Q: What does HSE06 give for an added O atom at a regular Si-Si bond near the SiO2/Si(001) interface (within non-crystalline SiO2, 0.2 Å from interface no. 2) (remark: one site in one model; one charge is only metastable; this method missed its lab check)?
A: The E_t − E_v (0/-2), Si is 2.72 eV.

Q: What does HSE06 give for interstitial H near the interface of HfO2 on Si(001) (0.6 Å into the amorphous HfO2 from interface 2, the lower (001) face of Si against HfO2, bonded to 1 O at charge +1, bonded to 1 Si at charge -1) (remark: one site in one model; this method missed its lab check)?
A: The E_t − E_v (+1/-1), Si is 0.80 eV, the (+1/-1) charge transition level below the CBM of Si is 0.32 eV, the Fermi level above the amorphous HfO2 VBM at which charge states +1 and -1 have equal formation energy is 3.65 eV and the (+1/-1) charge transition level below the CBM of amorphous HfO2 is 1.90 eV.